DFT results

- neutral C atom interacting with a neutral Ti atom in vacuum, lowest state found, referenced to the free atoms: scalar-relativistic ωB97M-V (remark: not checked against measurements) interatomic potential at 1.4 Å -2.626 eV
- neutral Be atom interacting with a neutral Bi atom in vacuum, lowest state found, referenced to the free atoms: scalar-relativistic ωB97M-V (remark: not checked against measurements; lacks spin-orbit coupling, which matters here) interatomic potential at 1.4 Å 11.52 eV, interatomic potential at 1.5 Å 7.577 eV, interatomic potential at 1.6 Å 4.726 eV, interatomic potential at 1.8 Å 1.391 eV, interatomic potential at 2 Å -0.026 eV, interatomic potential at 2.2 Å -0.441 eV
- neutral Sc atom interacting with a neutral Os atom in vacuum, lowest state found, referenced to the free atoms: scalar-relativistic r2SCAN (remark: not checked against measurements; lacks spin-orbit coupling, which matters here) interatomic potential at 1 Å 129.8 eV, interatomic potential at 1.1 Å 76.87 eV, interatomic potential at 1.2 Å 44.39 eV, interatomic potential at 1.3 Å 24.18 eV, interatomic potential at 1.4 Å 11.74 eV, interatomic potential at 1.5 Å 4.332 eV
- an isolated pair of neutral I and Os atoms, lowest electronic state found, relative to the separate atoms: scalar-relativistic ωB97M-V (remark: not checked against measurements) interatomic potential at 0.9 Å 505.7 eV, interatomic potential at 1 Å 321.9 eV, interatomic potential at 1.1 Å 207.7 eV
- neutral V atom interacting with a neutral Ga atom in vacuum, lowest state found, referenced to the free atoms: scalar-relativistic MP2 (remark: not checked against measurements; less sure, as one determinant describes the pair poorly) interatomic potential at 1.5 Å 10.48 eV
- an isolated pair of neutral Te and Os atoms, lowest electronic state found, relative to the separate atoms: scalar-relativistic ωB97M-V (remark: not checked against measurements) interatomic potential at 0.9 Å 493.0 eV, interatomic potential at 1 Å 313.3 eV, interatomic potential at 1.1 Å 201.8 eV
- neutral Ar atom interacting with a neutral Co atom in vacuum, lowest state found, referenced to the free atoms: scalar-relativistic Hartree-Fock (remark: not checked against measurements) interatomic potential at 1.8 Å 4.984 eV, interatomic potential at 2 Å 2.884 eV, interatomic potential at 2.2 Å 1.793 eV, interatomic potential at 2.4 Å 1.170 eV, interatomic potential at 2.6 Å 0.780 eV, interatomic potential at 2.8 Å 0.521 eV
- neutral Ti atom interacting with a neutral Au atom in vacuum, lowest state found, referenced to the free atoms: scalar-relativistic ωB97M-V (remark: not checked against measurements) interatomic potential at 0.3 Å 9742.7 eV, interatomic potential at 0.35 Å 6520.7 eV, interatomic potential at 0.4 Å 4466.3 eV, interatomic potential at 0.45 Å 3142.0 eV, interatomic potential at 0.5 Å 2275.3 eV, interatomic potential at 0.6 Å 1265.4 eV
- an isolated pair of neutral Mg and Sn atoms, lowest electronic state found, relative to the separate atoms: scalar-relativistic MP2 (remark: not checked against measurements) interatomic potential at 0.5 Å 1144.8 eV, interatomic potential at 0.6 Å 659.7 eV, interatomic potential at 0.7 Å 409.3 eV, interatomic potential at 0.9 Å 165.6 eV, interatomic potential at 1 Å 104.5 eV, interatomic potential at 1.1 Å 67.57 eV
- neutral O atom interacting with a neutral Tl atom in vacuum, lowest state found, referenced to the free atoms: scalar-relativistic CCSD(T) (remark: not checked against measurements; lacks spin-orbit coupling, which matters here) interatomic potential at 0.8 Å 196.8 eV, interatomic potential at 0.9 Å 120.8 eV, interatomic potential at 1 Å 74.75 eV, interatomic potential at 1.1 Å 45.34 eV, interatomic potential at 1.2 Å 26.52 eV, interatomic potential at 1.3 Å 14.56 eV
- neutral Mg atom interacting with a neutral Hf atom in vacuum, lowest state found, referenced to the free atoms: scalar-relativistic MP2 (remark: not checked against measurements; lacks spin-orbit coupling, which matters here; less sure, as one determinant describes the pair poorly) interatomic potential at 2.4 Å 1.034 eV, interatomic potential at 2.6 Å 0.838 eV
- an isolated pair of neutral Be and Mg atoms, lowest electronic state found, relative to the separate atoms: scalar-relativistic MP2 (remark: not checked against measurements) interatomic potential at 0.05 Å 9945.6 eV, interatomic potential at 0.07 Å 6378.9 eV, interatomic potential at 0.1 Å 3827.4 eV, interatomic potential at 0.125 Å 2697.9 eV, interatomic potential at 0.15 Å 1986.7 eV, interatomic potential at 0.2 Å 1185.9 eV